Calculated properties

| crystal | symmetry | method | surface energy per unit area [J/m2] |
|---|---|---|---|
| Pb$_3$(AsO$_4$)$_2$ (100) | P2$_1$/c | DFT (r2SCAN) | 0.2 |